{"formula": "PrNi2", "sg": "Fd-3m, No. 227", "xc": "r2SCAN meta-GGA", "electron velocity at the Fermi level [10⁵ m/s]": 4.29}
{"formula": "D019 ZrNi3", "sg": "P63/mmc, No. 194", "xc": "r2SCAN meta-GGA", "electron velocity at the Fermi level [10⁵ m/s]": 2.66}
{"formula": "Y2ThRu6", "sg": "C2/c, No. 15", "xc": "r2SCAN meta-GGA", "electron velocity at the Fermi level [10⁵ m/s]": 2.88}